SnSSe (C2/m, #12), two-dimensional crystal, 1 layer by r2SCAN+rVV10 -> E_vac − E_VBM 6.45 eV